| Crystal | Case | Theory | Remark | Core-level O 1s binding-energy shift (relative to its element's mean in the defect-free film) [eV] |
|---|---|---|---|---|
| amorphous indium gallium zinc oxide with an atomic ratio of In:Ga:Zn = 1:1:2 | O atom (neighbours Ga at 1.95 Å (which has 4 O), Zn at 2.05 Å (4 O), Ga at 2.14 Å (3 O), Ga at 2.19 Å (5 O); 2.92 Å from the defect) at an O vacancy (charge 0; the missing O was bonded to 2 Ga and 1 Zn; nearest metals Ga at 1.5 Å, Ga at 1.8 Å, Ga at 3.2 Å, Zn at 3.3 Å and Zn at 3.4 Å) | r²SCAN ΔSCF | not checked against measurements; a learned potential made the glass; includes a lasting rearrangement of the glass | 0.76 |
| amorphous InGaZnO4 (cooled at 270 K/ps) | O atom (neighbours Ga at 1.85 Å (which has 4 O), In at 2.11 Å (5 O), In at 2.13 Å (5 O); 2.42 Å from the defect) at an O vacancy (charge +2; the missing O was bonded to 1 In, 1 Ga and 2 Zn; nearest metals Ga at 2.2 Å, In at 2.4 Å, Zn at 2.7 Å, Zn at 2.9 Å and Ga at 3.3 Å) | LAK ΔSCF on r²SCAN geometries | not checked against measurements; a learned potential made the glass; without the cell's charged background, about 0.2 eV higher per unit of positive charge | 0.73 |